{"formula": "Ti6GaSi", "sg": "P-6m2", "xc": "PBEsol", "N(E) within ~0.4 eV of E_F [states/eV per atom]": 0.980}
{"formula": "WTaSe4", "sg": "P-6m2", "xc": "PBEsol", "N(E) within ~0.4 eV of E_F [states/eV per atom]": 0.379}
{"formula": "SnPtLa", "sg": "P31m", "case": "neutral vacant La site, 27-atom cell", "xc": "r²SCAN", "N(E) within ~0.4 eV of E_F [states/eV per atom]": 0.376}
{"formula": "Sn3Ti2Se10", "sg": "C2/m", "xc": "LDA", "N(E) within ~0.4 eV of E_F [states/eV per atom]": 0.434}
{"formula": "Sr2Cu4GeAs3", "sg": "P-4m2", "case": "neutral Cu vacancy (site 3 of 3), 30-atom cell", "xc": "r²SCAN", "N(E) within ~0.4 eV of E_F [states/eV per atom]": 0.330}
{"formula": "Cd3Ag3Mg2", "sg": "P-6m2", "xc": "r2SCAN+D3(BJ)", "remark": "doubtful", "N(E) within ~0.4 eV of E_F [states/eV per atom]": 0.274}
{"formula": "Co2Hf5Sb", "sg": "Fmmm", "case": "neutral vacant Sb site, 32-atom cell", "xc": "r²SCAN", "N(E) within ~0.4 eV of E_F [states/eV per atom]": 0.942}
{"formula": "TaSi2", "sg": "P3_112", "case": "Ge replacing Ta, 1 in 9", "xc": "PBEsol", "remark": "doubtful: the average over energy may be far from the value at the Fermi level itself, and can even change the other way", "N(E) within ~0.4 eV of E_F [states/eV per atom]": 0.306}